Calculated properties

GGA-PBE predicts that ZrTi3Si4 [Pmm2] (at 15 GPa) has a maximum first-shell bond length around silicon of 2.822 Å and a (V − V0)/V0 of -11.14 %.
GGA-PBE predicts that PdNi₃Si₄ [Pm] (-1% equibiaxial strain in (100)) has a maximum first-shell bond length around silicon of 2.770 Å and a strain component in the direction normal to (100) of 1.191 %.
GGA-PBE gives GeSi₂ [C2/m] (-3% uniaxial deformation along [100]) a maximum first-shell bond length around silicon of 2.427 Å and an average lateral strain of 0.674 %.
r²SCAN predicts that ordered Zr₀.₅Ti₀.₅Si₂ [Pmmn] (+1% equibiaxial strain in (010)) has a maximum first-shell bond length around silicon of 2.832 Å and a strain component in the direction normal to (010) of -0.501 %.
r²SCAN gives Sn₅Si₇ [Cm] (-1% equibiaxial strain in (001)) a maximum first-shell bond length around silicon of 2.621 Å and a strain component in the direction normal to (001) of 0.553 %.
GGA-PBE gives C54 TiSi2 [Fddd] a maximum first-shell bond length around silicon of 2.799 Å.
GGA-PBEsol predicts that GeSiN₂O [Cc] (+3% equibiaxial strain in (010)) has a maximum first-shell bond length around silicon of 1.755 Å and a strain component in the direction normal to (010) of -1.238 %.
GGA-PBE predicts that ZrTi₂Si₂Ge [Cmmm] (+0.75% uniaxial deformation along [100]) has a maximum first-shell bond length around silicon of 3.043 Å and an average lateral strain of -0.268 %.
r²SCAN predicts that SnSi₂O₆ [C2] (under 6 GPa) has a maximum first-shell bond length around silicon of 1.632 Å and a (V − V0)/V0 of -12.92 %.
GGA-PBEsol predicts that TaTi₃Si₃Ge [Pmm2] has a maximum first-shell bond length around silicon of 2.957 Å.
LDA gives titanium orthosilicate (TiSiO₄) [Cmmm] (-3% equibiaxial strain in (001)) a maximum first-shell bond length around silicon of 1.804 Å and a strain component in the direction normal to (001) of 2.024 %.
GGA-PBE gives LaNiHgSi [Cmmm] (-1% equibiaxial strain in (001)) a maximum first-shell bond length around silicon of 2.473 Å and a strain component in the direction normal to (001) of 0.978 %.